NiAs-type BaO (P63/mmc), -0.8% biaxial strain in the (11-20) plane / DFT (r2SCAN) / volume: 20 Å³/atom
TiCdMg$_2$ (P4/mmm) / BEEF-vdW / volume: 20 Å³/atom
Ca$_2$Ir$_4$ZnGe$_3$ (P$\bar{4}$m2) / TM / volume: 18 Å³/atom
Ta$_5$W$_2$ (C2/m), biaxial ε$_∥$ = -1.5%, (001) plane / PET-OMat-S (machine-learned potential) / volume: 17 Å³/atom
Sr$_3$Pt (P6$_3$22) / DFT (r2SCAN) / volume: 42 Å³/atom
NpPt$_2$Ge$_2$ (I4/mmm) / MACE-MPA-0 (machine-learned potential) (remark: not the ground state) / volume: 19 Å³/atom
AgSn$_2$InTe$_4$ (P2/m) / PET-OMAD-S (machine-learned potential) / volume: 28 Å³/atom
Hf$_2$Co (I4/mcm) / DFT (PBEsol) / volume: 17 Å³/atom